Calculated properties

We ran HSE06 on TaRh2(010) surface in #65 (17.9 Å thick) (remark: doubtful: it includes the strain energy of another functional's geometry) and found that its surface energy is 2.84 J/m2.
We ran HSE06 on a neutral N interstitial (N_i) in Nb2V2CN3 in #156 (simulation box of 32 atoms) and found that its density of electronic states g(E) within roughly 0.4 eV on either side of the Fermi level is 0.259 states/eV per atom.
When a neutral Al vacancy (site 2 of 2) in Ti8Al4C3N in P2/m (32-atom cell, from the pure elements) is calculated with r2SCAN, the formation energy is 3.21 eV.
We ran r2SCAN on a neutral Mn antisite on the Co site (MnCo) in Mn3Co4Al in #139 (32-atom host supercell, chemical potentials taken from the elemental phases) and found that its formation energy is 0.99 eV.
When In3Ga3Al2P8 in P-4 is calculated with PBEsol, the calculated largest gap near E_F is 1.541 eV and the calculated energy separation between the highest filled and lowest empty states is 1.541 eV.
When Zn substituting for Co in Ba2CoAgN in P4/mmm (1 in 6) is calculated with r2SCAN, the length of lattice vector a is 5.813 angstrom, the lattice parameter c is 3.563 angstrom, the average nearest-neighbor distance at the 2-coordinate dopant site is 1.878 angstrom and the relative change in volume per atom is 1.593 %.
When Sc2Zr6SO in #225 is calculated with MACE-MPA-0 (machine-learned potential), the bulk modulus B_0 is 107 GPa.
When Fe substituting for V in D022 VAl3 in I4/mmm (1 in 9) is calculated with r2SCAN+rVV10, the density of electronic states g(E) within roughly 0.4 eV on either side of the Fermi level is 0.211 states/eV per atom, the spin polarization around the Fermi energy is 11.96 %, the net μ_spin per cell is 2.216 μB and the highest spin moment of any atom is 2.316 μB.
When a substitutional N impurity at the C site (NC) (site 4 of 4) in Hf5Ta2C7 in #12 (1/21 substitution) is calculated with r2SCAN, the length of lattice vector a is 5.605 angstrom, the unit cell dimension b is 3.237 angstrom, the lattice parameter c is 18.63 angstrom, the average nearest-neighbor distance at the 6-coordinate dopant site is 2.309 angstrom and the relative change in volume per atom is -0.314 %.
When Sr4Ca3 in I4/mmm is calculated with PBEsol, the cell volume per atom is 46.4 Å³/atom.
We ran mBEEF on a neutral Ta antisite on the Nb site (TaNb) in TiTa2NbC3 in #160 (simulation box of 28 atoms) and found that its density of electronic states g(E) within roughly 0.4 eV on either side of the Fermi level is 0.461 states/eV per atom.
We ran TM on a neutral Te vacancy in CsLaTe2 in R-3m (28-atom cell, from the pure elements) (remark: doubtful: it includes the strain energy of another functional's geometry) and found that its formation energy is 4.04 eV.
We ran B3LYP on Bi2Te2O in C2/m and found that its calculated E_g is 1.04 eV.
When a (0001) slab of CrAl3 (thickness t ≈ 9 Å) is calculated with HSE12s, the density of electronic states g(E) within roughly 0.2 eV on either side of the Fermi level is 0.273 states/eV per atom, the spin polarization around the Fermi energy is -49.41 % and the highest spin moment of any atom is 3.805 μB.
We ran PBE0-1/3 on γ-magnesium orthogermanate and found that its calculated largest gap near E_F is 6.825 eV and its calculated energy separation between the highest filled and lowest empty states is 6.825 eV. In experiments on Mg2GeO4 (spinel, Fd-3m), the optical gap is 5.1 eV (film, spectroscopic ellipsometry).
When BaAgZn2(11-20) surface in #160 (6.7 Å thick) is calculated with r2SCAN, the surface energy is 0.63 J/m2.